Simulation summary

| Crystal | Symmetry | Case | Method | Remark | Result |
|---|---|---|---|---|---|
| an adlayer of CH3O on Pt(111) | - | 1.29 nm² cell | rev-vdW-DF2 | - | surface work function at 9.3 adsorbates/nm² 4.49 eV; Bader net charge per adsorbed species (mean) at 9.3/nm² -0.35 e; surface work function at 10.1 adsorbates/nm² 4.49 eV; Bader net charge per adsorbed species (mean) at 10.1/nm² -0.34 e; surface work function at 10.9 adsorbates/nm² 4.46 eV; Bader net charge per adsorbed species (mean) at 10.9/nm² -0.35 e |
| pseudomorphic Ir on Al(100) | - | 3 monolayers | r²SCAN+rVV10 | - | Φ 5.81 eV; nearest-neighbour distance between first-layer atoms and substrate Al atoms 2.56 angstrom; abs(m_s) per atom in the topmost layer, Hirshfeld partitioning 0.00 Bohr magnetons; E_d − E_F of the surface layer -2.04 eV |
| osmium (Os) | P6₃/mmc, No. 194 | free-standing (0001) slab, 1.73 nm thick,, 8 monolayers | RPBE on rescaled r²SCAN geometries | this method missed its lab check on elements' work functions | work function Φ 5.13 eV |
| CH₂CHCH₂(ads) on Mo(111) | - | simulation cell of 1.2 nm² in the surface plane | rev-vdW-DF2 | a forced packing, past saturation | surface work function at 6.7 adsorbates/nm² 4.10 eV; Bader net charge per adsorbed species (mean) at 6.7/nm² -0.59 e |
| W | Im-3m | free-standing 1.7 nm diameter [100] nanowire, 45 atoms per repeat | PBEsol on rescaled r²SCAN geometries | this method missed its lab check on elements' work functions | work function Φ 4.38 eV |
| acac/Ru(0001) | - | 1.59 nm² cell, acac: acetylacetonate | rev-vdW-DF2 | - | surface work function at 0.6 adsorbates/nm² 4.77 eV; Bader net charge per adsorbed species (mean) at 0.6/nm² -1.04 e; surface work function at 1.3 adsorbates/nm² 4.42 eV; Bader net charge per adsorbed species (mean) at 1.3/nm² -1.06 e; surface work function at 1.9 adsorbates/nm² 4.08 eV; Bader net charge per adsorbed species (mean) at 1.9/nm² -1.10 e |
| an adlayer of CO on Mo/Si-terminated tetragonal MoSi2(110) | - | 1.25 nm² cell | rev-vdW-DF2 | - | surface work function at 6.4 adsorbates/nm² 5.86 eV; Bader net charge per adsorbed species (mean) at 6.4/nm² -0.35 e; surface work function at 8.0 adsorbates/nm² 5.67 eV; Bader net charge per adsorbed species (mean) at 8.0/nm² -0.37 e; surface work function at 11.2 adsorbates/nm² 5.58 eV; Bader net charge per adsorbed species (mean) at 11.2/nm² -0.40 e |
| pseudomorphic Pd/Al(100) | - | 3 ML | r²SCAN+rVV10 | - | Φ 5.16 eV; nearest-neighbour distance between first-layer atoms and substrate Al atoms 2.54 angstrom; abs(m_s) per atom in the topmost layer, Hirshfeld partitioning 0.17 Bohr magnetons; E_d − E_F of the surface layer -1.59 eV |
| an adlayer of CO on Co/Si-terminated CoSi2(110) | - | 1.21 nm² cell | rev-vdW-DF2 | the surface itself rearranges; a forced packing, past saturation | surface work function at 13.2 adsorbates/nm² 6.13 eV; Bader net charge per adsorbed species (mean) at 13.2/nm² -0.63 e |
| pseudomorphic Ti/Nb(100) | - | 3 ML | r²SCAN+rVV10 | - | Φ 3.40 eV; nearest-neighbour distance between first-layer atoms and substrate Nb atoms 2.84 angstrom; abs(m_s) per atom in the topmost layer, Hirshfeld partitioning 0.44 Bohr magnetons; E_d − E_F of the surface layer 1.06 eV |
| Mo2N | I41/amd | free-standing 0.57 nm diameter [100] nanowire, 9 atoms per repeat, as Mo6N3 | RPBE on rescaled r²SCAN geometries | this method missed its lab check on elements' work functions; partly reconstructed from the ideal cut; counted from a Fermi level inside its gap | work function Φ 3.77 eV |
| Si-terminated TaSi₂(101̄2) with an adlayer of SiH₃ | - | simulation cell of 1.53 nm² in the surface plane | rev-vdW-DF2 | the surface itself rearranges; at best metastable in rev-vdW-DF2 | surface work function at 9.2 adsorbates/nm² 4.76 eV |